Calculated properties

compound & space group & case & theory & remark & slope of the formation energy with tensile biaxial strain in the (001) plane (charge -1, Fermi level at the valence band top) [meV/%] & slope of the formation energy with tensile strain under uniaxial stress along [100] (charge -1, Fermi level at the valence band top) [meV/%] \\
\hline
o-HfO$_2$ & Pca2$_1$ & tantalum substitutional on hafnium (Ta$_{Hf}$), in its lowest form at each charge & DD-r2SCAN & the supercell may bias an open shell's anisotropy; not checked against measurements & -26 & 23 \\